Simulation summary

| formula | case | theory | remark | log10(k_f/s⁻¹) at 200 °C | log10(k_f/s⁻¹) at 300 °C | log10(k_f/s⁻¹) at 400 °C | log10 of the reverse rate coefficient in s⁻¹ per surface site at 300 °C, for unit coverages of the reacting species |
|---|---|---|---|---|---|---|---|
| reaction HI* → H* + I* on Rh(111) precovered with 1.3 hfac per nm² | 1.57 nm² cell, hfac: hexafluoroacetylacetonate | harmonic transition-state theory on rev-vdW-DF2 | this method missed its lab check on clean surfaces' barriers; the saddle is mainly another motion than the bond's breaking | 12.7 | 12.7 | 12.8 | -2.9 |
| reaction Ru(acac)2* → Ru(CH3C(O)CHC(CH2)O)(acac)* + H* on Al/Ru-terminated RuAl(110) | acac: acetylacetonate | harmonic transition-state theory on rev-vdW-DF2 | this method missed its lab check on barriers | 9.5 | 10.3 | 10.9 | 9.6 |